Computed values

PBE0-D3(BJ)/SMD//B3LYP-D4 gives the attack of HF2⁻ in water that splits the Si–O bond of the anionic borosilicate glass model cluster [SiF3–OB(OH)3]⁻ (3 further explicit waters, etchant at 1 mol/L, associative path) (remark: this method missed its lab check; continuum solvation is poor at so high a charge) an activation free energy at 25 °C (largest rise from the reactants or any earlier minimum) of 38.7 kJ mol⁻¹ and a log10 of the per-bond transition state theory rate in s⁻¹ at 25 °C in 1 M etchant of 6.0. B2GP-PLYP-D3(BJ)//ωB97X-D3(BJ) predicts that dissociative ionization of gas-phase SiClBr3 by electron impact to give SiBr3⁺ + Cl + 2e⁻ (remark: not checked against measurements) has a reaction threshold energy from thermochemistry at 0 K of 11.99 eV. transition-state theory on RPBE//r2SCAN+rVV10 gives the etch step (*Ge)(*GeH)(*Si)SiH + HCl(g) → (*GeH)(*Si)SiHCl + *GeH (HCl breaking the Si-Ge back bond) on dimerized Si0.5Ge0.5(100)-(2×1) with all dimer atoms singly capped by hydrogen (at the Si that starts bonded to H at 1.49, Si at 2.36, Ge at 2.40 and Ge at 2.45 Å, whose 2.40 Å bond breaks, 1.22 nm² cell) (remark: r2SCAN+rVV10 missed its lab check on barriers; a lower path may exist; one random arrangement of the alloy) a log₁₀[r(1 Torr, 25 °C)/s⁻¹] for reaction from the gas phase (r per free site) of -25.8, a log₁₀[r(1 Torr, 250 °C)/s⁻¹] for reaction from the gas phase (r per free site) of -13.3 and a log₁₀[r(1 Torr, 600 °C)/s⁻¹] for reaction from the gas phase (r per free site) of -6.6. optB88-vdW//rev-vdW-DF2 predicts that Ti(CH3CH(CH3)OH)(CH3CH(CH3)O)2(NH) adsorbed on N/Ti-terminated TiN(100) (remark: the same calculation in rev-vdW-DF2 missed its lab check) has a formation energy relative to Ti(s), CH4(g), H2O(g), NH3(g) and H2(g) of -0.23 eV. B2GP-PLYP-D3(BJ)//ωB97X-D3(BJ) predicts that dissociative electron attachment to gas-phase C2Cl4 yielding CCl2CCl⁻ + Cl (parent molecule: tetrachloroethylene) (remark: not checked against measurements) has a reaction threshold energy from thermochemistry at 0 K of 1.21 eV. rev-vdW-DF2//r2SCAN+rVV10 predicts that the etch step (*Si)3SiF + MeOH(g) → (*Si)3Si(OCH3) + HF(g) (MeOH replacing F) on F-terminated Si(111) (one F per surface Si atom) (1.15 nm² cell) (remark: not checked against measurements) has a pre-reaction adsorption energy (negative = favorable) of -0.33 eV, a ΣE(isolated products) − ΣE(isolated reactants) of 0.05 eV, an energy change on forming the adsorbed products from the separated reactants of -0.15 eV and an E_des of the gaseous product of 0.21 eV. DFT-LDA gives layered hexagonal AlN alloyed with Y (16.7% of the cation sublattice), flat layers imposed (clamped to the wurtzite phase's (0001) plane at -1% biaxial strain, one quasi-random Al40Y8N48 cell) (remark: the same calculation in HSE06 missed its lab check) a computed band gap (counting any defect levels) of 2.13 eV. r2SCAN meta-GGA predicts that an O atom (bonded to 4 In and 1 Ga; 3.11 Å from the defect) at an O vacancy holding one H (charge -1; as H on metal; the missing O was bonded to 4 In; nearest metals In at 2.1 Å, In at 2.3 Å, In at 2.3 Å, In at 2.6 Å and Ga at 3.1 Å) in amorphous In-Ga mixed oxide with a molar In-to-Ga ratio of 1:1 (remark: such values missed their lab check; a learned potential made the glass; it may ionize in a larger cell; metals trap two of the electrons, and in HSE06 such forms are almost never as stable as charge +1; the sign means little, as η is near 1) has an electric quadrupole coupling constant C_Q of the O-17 nucleus of -1.77 MHz and a η (EFG) of 0.96.